| Compound | Symmetry | Case | Functional | Remark | Result |
|---|---|---|---|---|---|
| AlCl6In | C2 | ε_[100] = +1.5%, uniaxial | EV93 | - | median photon energy hν for optical transitions 9.806 eV |
| AlLaO5Si | C2/c | - | DFT-PBEsol | - | median photon energy hν for optical transitions 10.36 eV |
| AuCs2F6Rh | Fm-3m | in the Cs2AgRhF6 lattice | DFT-PBEsol | - | median photon energy hν for optical transitions 2.961 eV |
| Al2B6N5P3 | P3m1 | - | TM | - | median photon energy hν for optical transitions 7.150 eV |
| Zn3HgSe2Te2 | Amm2 | on the lattice of Cd3HgSe2Te2 | GAM | - | median photon energy hν for optical transitions 2.836 eV |
| Pb5STe4 | R-3m | - | mTASK | - | median photon energy hν for optical transitions 3.133 eV |
| Cl6GaIn | C2 | - | r2SCAN+D3(BJ) | - | median photon energy hν for optical transitions 9.381 eV |
| InGa3PSb3 | Amm2 | -1.5% biaxial strain in the (100) plane | TASK | - | median photon energy hν for optical transitions 4.215 eV |
| Bi2Cd2O7 | C2/m | - | rMS-RPBEl | - | median photon energy hν for optical transitions 2.684 eV |
| Al8As7Sb | R3 | - | DFT (LDA) | - | median photon energy hν for optical transitions 3.282 eV |
| Na2Se5 | C2/m | - | MN15-L | - | median photon energy hν for optical transitions 3.233 eV |
| Ba2ZrGeO6 | P4/mmm | - | revTPSS | - | median photon energy hν for optical transitions 8.737 eV |
| Ag3NaS2Se2Zr | Cmm2 | - | AM05 | - | median photon energy hν for optical transitions 4.760 eV |
| AsCuN2 | Fdd2 | chemically ordered, I-4 | Hartree-Fock | - | median photon energy hν for optical transitions 16.73 eV |
| CuF3 | C2/m | shear strain of +4.5% between the [010] and [001] directions | HSE06+D3(BJ) | doubtful: the result may have an error that comes from the set-up or the analysis | median photon energy hν for optical transitions 5.816 eV |
| Ag6Si2O7 | P2/c | - | DFT (r2SCAN) | doubtful: the cell may not be fully relaxed | median photon energy hν for optical transitions 5.872 eV |
| C2N2Te | Cmce | - | r2SCAN+D3(BJ) | - | median photon energy hν for optical transitions 7.303 eV |
| NaZrPO5 | C2/c | +3.6% biaxial strain in the (001) plane, other dimensions held | DFT-PBEsol | - | median photon energy hν for optical transitions 8.928 eV; total energy per atom referenced to zero strain 19.14 meV per atom; mean in-plane stress (negative in compression) 6.710 GPa |
| GeRhS | P2_1/c | in the RhSnS lattice | DFT (r2SCAN) | - | median photon energy hν for optical transitions 1.797 eV |
| pyrite-type O2Zn | - | ε_[110] = +3%, uniaxial | BLYP | - | median photon energy hν for optical transitions 8.978 eV |
| 4H-SnS2 | P63mc | at 2 GPa | r2SCAN+D3(BJ) | - | median photon energy hν for optical transitions 5.806 eV |
| As4CaO8Sr | Cm | - | mBJ | - | median photon energy hν for optical transitions 9.161 eV |
| Ag2CuPS4 | I-42m | - | DFT-PBEsol | - | median photon energy hν for optical transitions 3.913 eV; harmonic average of the effective mass of holes over crystal directions 1.073 m₀ |
| BeGeNa2P2 | P3m1 | in the Na2BeGeAs2 lattice | DFT (LDA) | - | median photon energy hν for optical transitions 3.312 eV |